DFT results

| Formula | System | Functional | Remark | 0 K bond dissociation energy [eV] |
|---|---|---|---|---|
| gas-phase dissociation ReO3Me → ReO3 + CH3 | - | ωB97M-V//ωB97X-D3(BJ) | not checked against measurements | 3.45 |
| gas-phase dissociation RhCp(CNMe) → RhCp + CNMe | CNMe: methyl isocyanide | ωB97M-V//ωB97X-D3(BJ) | not checked against measurements; far from the other functionals; a ground state's spin is unsure | 1.67 |
| MoI3 → MoI2 + I (gas phase) | - | ωB97M-V//ωB97X-D3(BJ) | not checked against measurements | 2.40 |
| SnCl(OH)2 → Sn(OH)2 + Cl (gas phase) | - | PBE0-D3(BJ)//ωB97X-D3(BJ) | not checked against measurements | 1.92 |
| gas-phase dissociation ZnCl(hfac) → ZnCl + hfac | hfac: hexafluoroacetylacetonato | r2SCAN-D4//ωB97X-D3(BJ) | not checked against measurements | 4.20 |
| MnH → Mn + H (gas phase) | - | r2SCAN-D4//ωB97X-D3(BJ) | not checked against measurements; a ground state's spin is unsure | 2.03 |
| gas-phase dissociation Ti(NH2)2(NMe2) → Ti(NH2)2 + NMe2 | - | B2GP-PLYP-D3(BJ)//ωB97X-D3(BJ) | not checked against measurements | 3.67 |
| WH5 → WH4 + H (gas phase) | - | r2SCAN-D4//ωB97X-D3(BJ) | not checked against measurements | 2.33 |